Formula, Space group, Theory, Result
Sr3TiIrO7, I4mm, r²SCAN, electric field gradient V_zz at Ir -10.4 ×10²¹ V/m²; Ir-site field-gradient asymmetry parameter 0.00
NiAuZn4, C2/m, r²SCAN, electric field gradient V_zz at Au 12.0 ×10²¹ V/m²; Au-site field-gradient asymmetry parameter 0.95; abs(C_Q) for Au 159 MHz; highest zero-field quadrupole resonance frequency of the Au nuclei 90.8 MHz
IrPdGe₂, Pmn2₁, r²SCAN, electric field gradient V_zz at Ir 9.77 ×10²¹ V/m²; Ir-site field-gradient asymmetry parameter 0.72; abs(C_Q) for Ir 193 MHz; highest zero-field quadrupole resonance frequency of the Ir nuclei 104 MHz
Rb3Hg4F12, Im-3, r²SCAN, electric field gradient V_zz at Hg 6.92 ×10²¹ V/m²; Hg-site field-gradient asymmetry parameter 0.00